DFT results

At the r2SCAN+rVV10 level, Bi1 Sc4 Sn1 Te2 (space group P2/m) shows an ε$_1$ at 633 nm of 5.3 and an imaginary relative permittivity (2nk) at 633 nm of 13.
According to r2SCAN, Ga4 Sr1 (space group I4/mmm) has an ε$_1$ at 633 nm of 3.0 and an imaginary relative permittivity (2nk) at 633 nm of 27.
At the r2SCAN level, Al6 La2 Pt1 Si4 (space group R$\bar{3}$m) shows an ε$_1$ at 633 nm of 5.3 and an imaginary relative permittivity (2nk) at 633 nm of 22.
According to r2SCAN, B1 Fe4 La1 (space group P6/mmm) has an ε$_1$ at 633 nm of 3.4 and an imaginary relative permittivity (2nk) at 633 nm of 24.
At the r2SCAN level, PrNiSi2 (space group Cmcm) shows an ε$_1$ at 633 nm of 2.8 and an imaginary relative permittivity (2nk) at 633 nm of 18.
At the r2SCAN level, Cu2AuAsSe4 (space group I-42m) shows an ε$_1$ at 633 nm of 11 and an imaginary relative permittivity (2nk) at 633 nm of 8.1.
According to r2SCAN, Ga2 Pd4 Y1 (space group P4$_2$/mnm) has an ε$_1$ at 633 nm of -7.6 and an imaginary relative permittivity (2nk) at 633 nm of 20.
At the r2SCAN level, Ru6Ga5Sb (space group Immm) shows an ε$_1$ at 633 nm of 6.9 and an imaginary relative permittivity (2nk) at 633 nm of 8.2.
According to r2SCAN+rVV10, La3 P4 Y1 (space group Cmmm) has an ε$_1$ at 633 nm of 8.1 and an imaginary relative permittivity (2nk) at 633 nm of 8.6.
According to r2SCAN, In3 La2 Sn3 (space group Pmmm) has an ε$_1$ at 633 nm of -17 and an imaginary relative permittivity (2nk) at 633 nm of 20.
According to r2SCAN, Al1 In1 Mg5 (space group C2/c) has an ε$_1$ at 633 nm of -34 and an imaginary relative permittivity (2nk) at 633 nm of 22.
At the r2SCAN level, Au1 Ni1 Pd1 Ti1 (space group I$\bar{4}$m2) shows an ε$_1$ at 633 nm of 6.8 and an imaginary relative permittivity (2nk) at 633 nm of 29.
At the r2SCAN level, Mg2 P2 Rh5 Si1 (space group P4/mbm) shows an ε$_1$ at 633 nm of 1.3 and an imaginary relative permittivity (2nk) at 633 nm of 14.
At the r2SCAN level, Hf1 Ir2 Si2 (space group P4/nmm) shows an ε$_1$ at 633 nm of 3.6 and an imaginary relative permittivity (2nk) at 633 nm of 16.
According to r2SCAN, Al2 La1 Rh2 (space group I4/mmm) has an ε$_1$ at 633 nm of -3.6 and an imaginary relative permittivity (2nk) at 633 nm of 18.
According to r2SCAN, La2NSe (space group R-3m) has an ε$_1$ at 633 nm of 2.0 and an imaginary relative permittivity (2nk) at 633 nm of 1.6.
According to r2SCAN, La2Nb2O5Se2 (space group I4/mmm) has an ε$_1$ at 633 nm of 3.1 and an imaginary relative permittivity (2nk) at 633 nm of 0.65.
According to r2SCAN, Al1 Y1 Zn1 (space group P6$_3$/mmc) has an ε$_1$ at 633 nm of -3.5 and an imaginary relative permittivity (2nk) at 633 nm of 11.
At the r2SCAN level, Ir1 Rh1 Ti4 (space group P4/mmm) shows an ε$_1$ at 633 nm of 7.8 and an imaginary relative permittivity (2nk) at 633 nm of 34.
At the r2SCAN level, Ca1 Cu4 Sn2 (space group I4/mcm) shows an ε$_1$ at 633 nm of 5.1 and an imaginary relative permittivity (2nk) at 633 nm of 20.
According to r2SCAN, Ga5 In1 La6 (space group Immm) has an ε$_1$ at 633 nm of -2.4 and an imaginary relative permittivity (2nk) at 633 nm of 24.
According to r2SCAN, Al4 Au8 Sr1 (space group I4/mmm) has an ε$_1$ at 633 nm of -14 and an imaginary relative permittivity (2nk) at 633 nm of 15.
According to r2SCAN, ScTaMn4 (space group R3m) has an ε$_1$ at 633 nm of 2.1 and an imaginary relative permittivity (2nk) at 633 nm of 27.
According to r2SCAN, Nb$_5$SiB$_2$ T2 phase has an ε$_1$ at 633 nm of 4.6 and an imaginary relative permittivity (2nk) at 633 nm of 22.